Simulation summary

Formula & Symmetry & System & Theory & Remark & Result \\
\hline
amorphous SiO2 with 4.1×10¹⁴ OH/cm² & - & HfCl4 adsorbed on a full inhibitor layer of trimethoxy(propyl)silane (bound by Si(nPr)(OMe)3 + H* → SiC5H13O2* + CH4O; 2.8 per nm²), 1.45 nm² of surface per supercell & ωB97M-V//r2SCAN+rVV10 & not checked against measurements; one patch of a glass that a learned potential made; the slab has a lower form & molecular adsorption energy (negative if bound) -1.05 eV \\
p(2×2)-reconstructed Si(100) slab (initially adsorbate-free, tilted dimers) with HCl added at an areal density of 5.1 nm⁻² & - & recoil ejection of Cl from the surface, primary knock-on atom Cl in the topmost position, 1 Cl–Si bond to the slab, directed along the normal toward vacuum, 1.18 nm² cell, 0 K & HSE06 on r2SCAN geometries & the same calculation in r2SCAN missed its lab check on differences between elements' cohesive energies & unrelaxed removal energy of neutral Cl (all atoms fixed) 4.20 eV \\
N occupying the oxygen site in amorphous 5:1:6 In-Ga-Zn oxide & - & EF at the CB minimum, chemical potentials set to half the N2 and O2 energies, oxygen site previously 1.83 Å from Ga, 1.90 Å from Zn and 2.20 Å from In & HSE06 hybrid DFT & a learned potential made the glass; not checked against measurements, and a related check on crystals missed; one site in one model & charged-state formation energy (q = +1) 4.38 eV; charged-state formation energy (q = -1) 4.39 eV \\
H interstitial near the amorphous HfO2/amorphous SiO2 interface & - & 3.8 Å deep in the amorphous HfO2 measured from interface #1, number of bonds: 1 to O for charge +1 e, 3 to Hf for charge -1 e & r2SCAN meta-GGA & one site in one model; the same calculation in HSE06 missed its lab check & defect effective U parameter centered on charge state 0 -3.93 eV \\
reaction GaFBr2(g) + e⁻ → GaFBr⁺(g) + Br⁻(g) + e⁻ & - & - & r2SCAN-D4//ωB97X-D3(BJ) & not checked against measurements & reaction threshold energy from thermochemistry at 0 K 8.74 eV \\
reaction Rh(acac)(cod)* + O* → Rh(acac)* + cyclo[CH(O)CH2CH2CHCHCH2CH2CH]* on Rh(211) & - & acac: acetylacetonate, cod: 1,5-cyclooctadiene & rev-vdW-DF2 & the saddle is only one stage's, and another may be higher; a much lower path may exist; DFT didn't follow the whole path & d(Rh–C) at the transition state for the bond being cleaved 2.08 Å; C···O distance in the TS geometry (bond making) 2.02 Å; absolute value of the transition-state imaginary frequency, frozen slab 353 cm^-1; net Bader charge on the adsorbate in the activated complex -1.04 e; zero-point energy contribution to the forward activation barrier -0.18 eV \\
wurtzite AlN & P63mc & Ge on N's site, charge 0, spin 1/2, about C1 symmetry, nucleus: Al with 3 N at 1.85 to 1.89 Å and 1 Ge at 2.27 Å, 2.27 Å from the atom with the most spin & PBEsol on HSE06 geometries & - & ²⁷Al CQ 4.94 MHz; Voronoi spin population of the atom 0.088 electrons \\
amorphous In-Ga-Zn-O (In:Ga:Zn = 4:1:1) & - & Ga atom (bonded to 5 O; 3.18 Å from the defect) at interstitial H (charge +1; as a hydroxyl; nearest metals Ga at 2.4 Å, In at 2.6 Å, In at 2.6 Å, In at 2.9 Å and Ga at 3.2 Å) & r2SCAN meta-GGA & not checked against measurements; a learned potential made the glass; without the cell's charged background, about 0.2 eV higher per unit of positive charge; with the core hole its sign may differ & initial-state contribution to the Ga 1s binding energy shift from the average over Ga atoms in the defect-free film -0.24 eV; Ga 1s binding energy shift without final-state effects, relative to the same atom in the absence of the defect 0.06 eV \\
amorphous InGaZnO4 generated with a cooling rate of 270 K/ps & - & In atom (bonded to 6 O; 2.87 Å from the defect) at an O vacancy holding two H (charge +2; as one H on metal and a hydroxyl; the missing O was bonded to 2 In and 2 Zn; nearest metals Zn at 1.7 Å, Zn at 1.9 Å, In at 2.9 Å, In at 3.4 Å and Ga at 3.5 Å) & HSE06 on r2SCAN geometries & such values missed their lab check, which had only other elements; a learned potential made the glass; includes a lasting rearrangement of the glass & QCC C_Q for In-115 296 MHz \\
L12 Mg3In & Pm-3m, cubic & - & LAK & not checked against measurements & AFS (sum of spin-up and spin-down) 31.9 Å⁻²; Fermi velocity averaged over the Fermi surface 12.4 ×10⁵ m/s; Fermi-level DOS per atom 0.368 states/(eV atom) \\
dissociation of adsorbed AlCl2F into adsorbed AlCl2 and F on the Al/Ni-terminated NiAl(110) surface & - & - & optB88-vdW//rev-vdW-DF2 & the same calculation in rev-vdW-DF2 missed its lab check & activation barrier relative to the adsorbed reactant 0.68 eV; transition-state energy referenced to the vapour-phase reactant -1.16 eV \\
interstitial Na solute atom in organically modified silicate glass (SiCOH) with two methyl groups to every three Si & - & 0 charge state, average over supercells & r2SCAN+rVV10 on r2SCAN geometries & not checked against measurements; the glass is a bond-switching model; charge or spin leaves the guest in some cells & ΔE‡ for 10 Å migration from the lowest-energy site 0.42 eV \\
gaseous GaMe(NMe2) & - & name: (dimethylamido)(methyl)gallium & PBE0-D3(BJ)//ωB97X-D3(BJ) & not checked against measurements & ionization energy without geometry relaxation 7.30 eV; IE_ad 6.10 eV; electron affinity (vertical) 0.72 eV; AEA 1.18 eV; negative-ion vertical detachment energy 1.49 eV \\
monoclinic HfO2 & P21/c & interstitial O, charge -1, spin 1/2, about C1 symmetry, nucleus: O with 3 Hf at 2.04 to 2.14 Å, 2.51 Å from the atom with the most spin & DD-PBE0 on HSE06 geometries & this charge is never the stable one & Fermi contact hyperfine coupling a_iso of ¹⁷O -8.32 MHz; ¹⁷O anisotropic hfi parameter (A∥ − a)/2 -6.03 MHz; e²qQ/h for ¹⁷O 1.00 MHz; Voronoi spin population of the atom 0.033 electrons \\
neutral Ti atom interacting with a neutral Nb atom in vacuum & - & lowest-lying state found, measured from the free-atom dissociation limit & scalar-relativistic ωB97M-V & not checked against measurements & interaction energy ΔE_int at 0.6 Å 879.5 eV; interaction energy ΔE_int at 0.7 Å 520.7 eV; interaction energy ΔE_int at 0.8 Å 303.6 eV; interaction energy ΔE_int at 0.9 Å 179.0 eV; interaction energy ΔE_int at 1 Å 108.8 eV; interaction energy ΔE_int at 1.1 Å 65.55 eV \\
WCl6* + Al* → WCl5* + AlCl* on W(110) & - & - & optB88-vdW//rev-vdW-DF2 & this method puts whole depositions too far uphill & reaction energy at infinite separation of the adsorbed species -3.65 eV \\
Mg-doped m-Hf0.5Zr0.5O2 (space group P21/c), 3.12 cat.% Mg, with 1.56% compensating and 3.12% uncompensated vacancies on the O sites & - & fully relaxed, single Zr16Hf15MgO61 SQS & r2SCAN+rVV10 & - & mean Bader net atomic charge on magnesium 1.77 e; mean Bader net atomic charge on hafnium 2.68 e; mean Bader net atomic charge on zirconium 2.56 e; mean Bader net atomic charge on oxygen -1.36 e \\
amorphous Al2O3 with 7.2×10¹⁴ OH/cm² & - & reaction Mo(CO)6 → Mo(CO)5* + CO at a full inhibitor layer of methanethiol (bound by MeSH + OH* → CH3S* + H2O; 4.5 per nm²), less one molecule per cell,, at a gas pressure of 10 Pa, in a 1.11 nm² simulation cell & transition-state theory on r2SCAN+rVV10 & not checked against measurements; from a constrained structure, not a true saddle; one patch of a glass that a learned potential made; the slab has a lower form; with estimated vibrations & log10 of the net rate per site in s⁻¹ at 150 °C, ignoring competing reactions -21.0; log10 of the net rate per site in s⁻¹ at 250 °C, ignoring competing reactions -17.0; log10 of the net rate per site in s⁻¹ at 350 °C, ignoring competing reactions -14.3 \\
Σ83 (119)[1-10] symmetric tilt grain boundary in rock-salt HfN & - & - & LAK + Landauer transport & the same calculation in r2SCAN missed its lab check on pure metals' clean boundaries; may depend on the cell's size & area-normalized resistance 1.70 fΩ m²; mean electron reflection probability 64.6 %; areal Landauer conductance 0.3808 ×10¹⁵ S/m² \\
HfF4(100) & - & reaction Hf(hfac)4* → Hf vacancy + Hf(hfac)4(g) at a top Hf atom (originally bonded to 6 F), periodic surface cell, 1.52 nm² in area & HSE06-D3(BJ)//r2SCAN+rVV10 & not checked against measurements; a state may be metastable; crowded by its periodic images & etch product desorption energy 1.00 eV \\
MeSO3H adsorbed on bare α-MoO3(010) & - & coverage 0.77 per nm², intact & r2SCAN+rVV10 & not checked against measurements & binding energy to the surface (negative if bound) -0.61 eV \\
clean (10-10) surface of GaN & - & etch step *GaCl + Cl2(g) → *GaCl-Cl + Cl (on 1 N) (Cl2 splitting its Cl-Cl bond; once the site has reacted with 1 Cl2), periodic surface cell, 0.99 nm² in area & r2SCAN+rVV10 & not checked against measurements; a barrierless path may exist; a higher saddle may lie on the way; a lower path may exist; other bonds change too; the product is barely a minimum; the product isn't quite the equation's; the saddle covers only a later part of the step; the saddle covers only part of the step & Eb,rev 0.03 eV \\
neutral K atom interacting with a neutral Tc atom in vacuum & - & lowest state identified, spin-unrestricted SCF & scalar-relativistic r2SCAN & - & ⟨S²⟩ at 1.2 Å 2.01; ⟨S²⟩ at 1.3 Å 2.01; ⟨S²⟩ at 1.4 Å 2.01; ⟨S²⟩ at 1.5 Å 1.00; ⟨S²⟩ at 1.6 Å 1.00; ⟨S²⟩ at 1.8 Å 2.10 \\
the reaction CH3C(C)CHC(C)CH3* → CH3C(C)CHCCH3* + C* on Ru(0001) & - & - & optB88-vdW//rev-vdW-DF2 & the same calculation in rev-vdW-DF2 missed its lab check & activation barrier relative to the adsorbed reactant 1.61 eV \\
a-SiN:H with 20 at.% H (Si44N62H26 model) & - & one NO molecule, at one supercell's bottleneck, with a closest N–Si contact of 1.99 Å and its centre 0.99 Å from the nearest atom of the empty host & r2SCAN on r2SCAN+rVV10 geometries & not checked against measurements; the glass is a bond-switching model; the search can miss sites where the gas takes an electron or reacts; for the intact gas, which may also react with the glass; the gas reacts beyond the saddle; the gas is partly an ion, which semilocal DFT favours; some of the gas's spin passes to the glass & energy barrier for permeation from the gas phase to the highest saddle point on the most favourable path through the glass 4.15 eV; diffusion energy barrier ΔE_diff (top of the easiest pathway through the glass, with the lowest-energy site as zero) 3.92 eV \\
gas-phase reaction InMe2(NiPr2) → InMe2(NHiPr) + propene & - & - & ωB97M(2)//PBE0-D3(BJ) & not checked against measurements & molar enthalpy of reaction, Δ_rH_m, at 298 K 68.8 kJ/mol \\
N on O's site in amorphous In-Zn oxide (In:Zn = 1:2) & - & at an O site originally bonded to Zn at 2.02 Å, Zn at 2.04 Å, In at 2.09 Å, In at 2.16 Å, Fermi level at the conduction band minimum, against ½N2 and ½O2 & HSE06 hybrid DFT & a learned potential made the glass; not checked against measurements, and a related check on crystals missed; a single hole may be bound too weakly; one site in one model & charged-state formation energy (q = 0) 4.86 eV \\
chlorine-assisted abstraction NH3* + Cl* → NH2* + HCl* on Mo(110) precovered with 5.3 Cl per nm² & - & slab area 1.12 × 10⁻¹⁴ cm² per cell & harmonic transition-state theory on r2SCAN+rVV10//rev-vdW-DF2 & the same calculation in rev-vdW-DF2 missed its lab check on clean surfaces' barriers; the layer rearranges into a higher form than its reference, and a lower one may exist; a lower minimum lies just before the saddle & log10(kf/s⁻¹) at 200 °C, per site at unit coverages -4.2; log10(kf/s⁻¹) at 300 °C, per site at unit coverages -1.3; log10(kf/s⁻¹) at 400 °C, per site at unit coverages 0.8 \\
Rh_2 cluster adsorbed on Cu(100) & - & energetically preferred flat adsorption geometry & r2SCAN+rVV10 & - & shortest Rh-Rh internuclear distance in the cluster 2.48 Å; d_min to surface Cu 2.45 Å; cluster net charge from Bader analysis -0.45 e; sum of the Hirshfeld spin moments of the cluster atoms 1.6 μ_B; E_adh, frozen free-cluster reference (positive = bound) 6.69 eV \\
gaseous V(OH)2⁺ & - & triplet, cation of: dihydroxovanadium & ωB97X-D3(BJ) & - & distance between the central V atom and a coordinating O atom 1.713 Å; O–V–O angle 179 degrees \\
elementary step C2H4* → CH2CH* + H* on the Si-terminated (011) surface of MnP-type RhSi (axes b < a < c) & - & - & r2SCAN+rVV10//rev-vdW-DF2 & not checked against measurements & reaction energy at infinite separation of the adsorbed species 0.35 eV \\
amorphous In-Ga-Zn oxide (In:Ga:Zn = 4:2:3) & - & In atom (with a share of the trapped electrons; neighbours O at 2.13, 2.17 and 2.25 Å; nearest metal In at 2.95 Å; 1.88 Å from the defect) at an O vacancy holding one H (charge -1; as H on metal; the missing O was bonded to 3 In and 1 Zn; nearest metals In at 1.9 Å, In at 2.2 Å, In at 2.2 Å, In at 2.4 Å and Zn at 2.9 Å) & HSE06 on r2SCAN geometries & such values missed their lab check, which had only other elements; a learned potential made the glass; it may ionize in a larger cell; metals trap two of the electrons, and in HSE06 such forms are almost never as stable as charge +1 & QCC C_Q for In-115 -237 MHz; EFG asymmetry parameter η 0.62 \\